## Ga3AlN4 [P3m1], (11-20) surface, 4.8 Å film
HSE06@PBE results
theoretical band gap: 2.5 eV
expt.: Al0.25Ga0.75N (alloy, amorphous): optical gap 4.1 eV (film, from transmission cutoff near 300 nm, UV-visible transmission)

## alpha-quartz silica [P3<sub>2</sub>21], (0001) surface, 7.3 Å film
DFT (LDA) results
theoretical band gap: 3.7 eV
expt.: bulk SiO2 (quartz, P3121): band gap 9.0 eV (approximate)